First-principles data

compound; symmetry; case; theory; remark; result
amorphous In-Zn-O with In:Zn = 1:2; -; In atom (bonded to 5 O at 2.04 to 2.18 Å), pristine structure from quench run 4; HSE06 on r2SCAN geometries; "such values missed their lab check, which had only other elements; a learned potential made the glass"; quadrupole coupling constant C_Q of ¹¹⁵In 127 MHz
amorphous In-Zn oxide (In:Zn = 1:3); -; "In atom (with a share of the trapped electrons; neighbours O at 2.14, 2.20, 2.21 and 2.38 Å; nearest metal Zn at 2.81 Å; 1.89 Å from the defect) at an O vacancy with one H 2.2 Å away (charge -1; as H on metal; the missing O was bonded to 1 In and 3 Zn; the metals nearest to the vacant site are Zn at 1.6 Å, In at 1.9 Å, Zn at 2.1 Å, Zn at 2.2 Å and Zn at 3.2 Å)"; LAK on r2SCAN geometries; "such values missed their lab check, which had only other elements; a learned potential made the glass; the structure isn't a minimum in HSE06; it may ionize in a larger cell; metals trap two of the electrons, and in HSE06 such forms are almost never as stable as charge +1"; "quadrupole coupling constant C_Q of ¹¹⁵In -245 MHz; electric field gradient asymmetry parameter 0.02"
a bilayer of WSSe (Se-W-S from the bottom) on WSSe (S-W-Se from the bottom) in AbA BcB stacking; -; under a vertical pressure of 4 GPa, sites lettered from the bottom, anions in capitals; HSE06-D3(BJ) on r2SCAN+rVV10 geometries; not checked against measurements; change in electrostatic potential from the bottom vacuum to the top vacuum -74.7 mV
C substituting for Si at the metastable form of the coincidence interface of Si-terminated NiSi2(111) with N-terminated TiN(111); -; area per solute 0.88 nm², supercell with 7:12 surface cells, rotation angle 10.9°, in-plane strains in TiN of -2.8% and -2.8%; GGA-PBEsol; "not checked against measurements; an idealized interface, with no sites tried inside the TiN; the clean interface may be only metastable; the solute relaxes over 1 Å off that site"; segregation energy from its most stable form, off the lattice sites beside an empty Si site, in bulk NiSi2 (negative if bound) (most stable site) -1.97 eV
pristine (111) facet of Rh; -; ordered monolayer of the amine C12H27N (R-NH2 → RNH2*, R = dodecyl), surface density 4.6 molecules per nm², 2 in each cell; optB88-vdW on rev-vdW-DF2 geometries; not checked against measurements; SAM formation energy per molecule vs the unfunctionalized surface and gas-phase precursor (negative if exothermic) -2.34 eV
amorphous In-Ga-Zn-O (In:Ga:Zn = 1:3:6); -; "Ga atom (bonded to 4 O; 3.85 Å from the defect) at interstitial H (charge -1; as H on metal; nearest metals Zn at 1.6 Å, Zn at 1.7 Å, Zn at 2.9 Å, Zn at 3.1 Å and Zn at 3.2 Å)"; LAK on r2SCAN geometries; "such values missed their lab check; a learned potential made the glass; usually not the lowest form at this charge; includes a lasting rearrangement of the glass"; C_Q (e²qQ/h) of ⁷¹Ga 5.2 MHz
decomposition of WOF4* to WOF3* + F* over silicon-terminated tetragonal WSi2(112) with preadsorbed oxygen (12.1 atoms/nm²); -; in-plane cell area 1.24 nm²; harmonic transition-state theory on RPBE//rev-vdW-DF2; "the surface itself rearranges; an adsorbed state may be short-lived; it may split as it lands; the barrier may be too high, as the path starts above the reactants' lowest state; the layer rearranges into a higher form than its reference, and a lower one may exist; may include a further rebuilding of the surface; DFT didn't follow the whole path; an earlier saddle may be higher; the reactant is unbound in this method, so this means little"; "log10 of the rate constant of the forward reaction in s⁻¹ at 200 °C 3.3; log10 of the rate constant of the forward reaction in s⁻¹ at 300 °C 4.9; log10 of the rate constant of the forward reaction in s⁻¹ at 400 °C 6.0"
Si; -; substitutional gold dopant next to an iron interstitial defect (Au_Si–Fe_i), charge -1, spin 2, about Cs symmetry, nucleus: Si with 4 Si at 2.34 to 2.41 Å and 1 Fe at 2.57 Å, 2.57 Å from the atom with the most spin; r2SCAN on HSE06 geometries; "the ground state is unsure; the isotropic part lacks core polarization"; "Fermi-contact hyperfine coupling a for silicon-29 -9.33 MHz; axial component b of the ²⁹Si hyperfine tensor (A∥ = a + 2b) 1.00 MHz"
BN; F-43m; Mg on B's site next to S on N's site, charge 0, atom: B with 3 N at 1.54 to 1.55 Å and 1 S at 1.78 Å, 1.8 Å from the defect; r2SCAN ΔSCF; such values missed their lab check, which had only other elements; "change in boron 1s binding energy from its perfect-crystal value -0.28 eV; initial-state term of ΔEB(B 1s) (defective minus perfect crystal) -0.07 eV; screening contribution to the B 1s binding-energy shift with respect to the pristine crystal -0.21 eV"
cubic ZnS (F-43m) with Al on 3.12% of the Zn sites (8.0×10²⁰ cm⁻³); -; periodic array of neutral dopants, at the undoped r2SCAN lattice, no spin-orbit coupling; LAK on r2SCAN geometries; not checked against measurements; number of conduction electrons per impurity atom 1
α-Al2O3; -; tantalum substitutional on aluminum (Ta_Al), charge -3, spin 1/2, about C1 symmetry, nucleus: Al with 6 O at 1.86 to 2.07 Å, 3.59 Å from the atom with the most spin; r2SCAN on HSE06 geometries; "this charge is never the stable one; the isotropic part lacks core polarization"; "isotropic ²⁷Al HFCC 11.9 MHz; ²⁷Al anisotropic hyperfine constant b (A∥ = a + 2b) 0.86 MHz"
bare NiSi(010), in the setting Pnma, whose b is the shortest axis; -; O atom (bonded to C and Ti, and to Ni of the surface) of intact adsorbed Ti(OiPr)4, coverage 0.44 per nm²; PBEsol ΔSCF on r2SCAN+rVV10 geometries; "its lab check passed, but had no case like this; the thin slab distorts; the surface is metastable, as it has a lower form; partly dissociated, with a bond stretched by over 18%"; O 1s binding energy (referenced to the Fermi level, calibrated to one measured line) 531.55 eV
SiH2Cl2* dissociation to SiHCl2* + H* on the (100) face of Ni-terminated δ-Ni2Si, axes chosen so that b < a < c, carrying 13.4 Si per nm²; -; in-plane cell area 1.05 nm²; optB88-vdW//rev-vdW-DF2; "not checked against measurements; the surface itself rearranges"; reaction energy for separately adsorbed reactants and products -1.23 eV
amorphous In-Ga-Zn-O (In:Ga:Zn = 2:3:1); -; O atom (bonded to 2 Ga and 1 Zn at 1.82 to 1.99 Å), pristine structure from quench run 5; HSE06 on r2SCAN geometries; "such values missed their lab check; a learned potential made the glass"; ¹⁷O quadrupole coupling C_Q (eQV_zz/h) 5.79 MHz
monoclinic HfO2(001), bare and reconstructed; -; recoil ejection of O from the surface, O sitting 1.59 Å below the top atom, 3-fold coordinated to substrate Hf, kicked straight out along the normal, lateral cell area 1.06 nm², 0 K; PBEsol on r2SCAN geometries; not checked against measurements; vertical dissociation energy for removing a neutral oxygen atom at fixed geometry 10.10 eV
substitutional F at the O site in low-density amorphous InGaZnO4 (ρ = 5.24 g/cm³); -; at the oxygen site bound to gallium at 1.82 and 1.89 Å and to zinc at 2.03 Å before defect formation; HISS; "a learned potential made the glass; not checked against measurements; one site in one model"; Fermi level, counted upwards from the conduction band minimum, at which the ion takes two electrons and parts into a neutral O vacancy and a distant ion (charge +1) 0.60 eV